compound  space group  theory  remark  result  expt.
CdZrBr6  P-31c  HSE06  -  calculated minimum direct energy gap 3.62 eV  -
In3VO6 (indium vanadium oxide)  Ia-3  HSE06  -  calculated minimum direct energy gap 2.23 eV; density 6.61 g/cc; formation energy with respect to competing phases 34 meV atom⁻¹  -
Ag2BeSnTe4  I-4  HSE06  -  calculated minimum direct energy gap 1.19 eV  -
Ag2 Ge1 S2 Te1  Imm2  r2SCAN+rVV10  -  calculated minimum direct energy gap 0.40 eV  -
Cd4ZnSe5 (cadmium zinc selenide)  I-4  HSE06  -  calculated minimum direct energy gap 1.60 eV; bandgap calculated with spin–orbit coupling (SOC) 1.46 eV; density 5.45 g/cc; formation energy with respect to competing phases 4 meV atom⁻¹  -
DyCuW2O8 (dysprosium copper tungsten oxide)  P2/c  HSE06  4f levels left out  calculated minimum direct energy gap 2.28 eV; bandgap calculated with spin–orbit coupling (SOC) 2.04 eV  -
I2 Se2 V1  C2/m  HSE06  -  calculated minimum direct energy gap 1.87 eV  -
Tm4Zr3O12 (thulium zirconium oxide)  P-1  HSE06  4f levels left out  calculated minimum direct energy gap 6.05 eV  -
As1 In4 P3  Amm2  HSE06  -  calculated minimum direct energy gap 1.11 eV  -
Ca2AuP (calcium gold phosphide)  P2_1/m  r2SCAN+rVV10  -  calculated minimum direct energy gap 1.08 eV  -
Cd1 In1 Sb1 Te1  Pmn2_1  HSE06  -  calculated minimum direct energy gap 0.78 eV; bandgap calculated with spin–orbit coupling (SOC) 0.56 eV  -
α-gallium(III) oxide  R-3c  HSE06  -  calculated minimum direct energy gap 4.87 eV; bandgap calculated with spin–orbit coupling (SOC) 4.62 eV  smallest direct gap = 5.3 eV (α (corundum)), band gap = 5.1 eV (α, corundum)